formula  symmetry  case  theory  largest shift of a host atom [Å]
Zr3Pd4P4  Immm, orthorhombic  neutral interstitial phosphorus, cell size N_atoms = 33  r2SCAN  1.242
Ru5CuAl6  Immm, orthorhombic  neutral nitrogen interstitial defect, cell size N_atoms = 24  r2SCAN  0.315
Ag6InSb  P4/mmm, tetragonal  neutral interstitial indium, cell size N_atoms = 32  r2SCAN  0.604
NiAg2Cu5  Pmmm, orthorhombic  neutral carbon interstitial defect, cell size N_atoms = 32  r2SCAN  0.392